Calculated properties

According to PBE, Bi substituting for Sn in SnSi4C5 (P3m1) (1 in 4) has a total magnetization of the cell of 0.922 Bohr magnetons and a largest single-site spin moment (m_max) of 0.152 Bohr magnetons.
At the PBEsol level, a (001)-cut slab of SnAuCu (about 13 Å thick ({001} on the underlying tetragonal axes), with In for the outermost Sn) (remark: doubtful) shows an electronic DOS in a window of about ±0.2 eV centered on the Fermi energy of 0.398 states/eV per atom.
In the lab, the (10-10) surface of ZnO (P63mc) shows an electron affinity of 4.6 eV (single crystal, (10-10) face, sputtered and annealed, extrapolated to time zero after annealing, ARUPS). According to WC, the (10-10) surface of zincite (ZnO) (11.2 Å film) has an electron affinity (EA) of 4.98 eV.
At the PBEsol level, Ba2CoCuO6 (P-3m1) shows a formation energy per atom of -1.64 eV atom⁻¹.
According to PBE+D4, the (1 1 0) surface of rock-salt LiH (7.0 Å film) has a valence band maximum below the vacuum level of 4.17 eV.
At the PET-OMAD-S (machine-learned potential) level, the (11-20) surface of HfLiGa (P-6m2) (11.0 Å film) shows a surface energy of 1.33 J/m².
According to PBE0@PBE, the (0 1 0) surface of Al2Ga2InAs5 (Cm) (4.1 Å film) has a calculated smallest direct gap of 3.133 eV.
At the MACE-MPA-0 (machine-learned potential) level, GaTa6Ge (Pm-3) shows a mean atomic volume of 16.7 Å3/atom.